First-principles data

r²SCAN+rVV10 predicts that Hf(OMe)4 adsorbed on Ru(0001), with a quarter layer of O in hcp hollows (2×2) (molecular adsorption, coverage 0.99 nm⁻²) has a shortest bond from adsorbate Hf to surface Ru of 2.79 Å, a shortest bond from adsorbate Hf to surface O of 2.20 Å, a shortest bond from adsorbate O to surface Ru of 2.16 Å, a largest change in Hf-O bond length on adsorption of 0.237 Å and a largest change in C-O bond length on adsorption of 0.037 Å.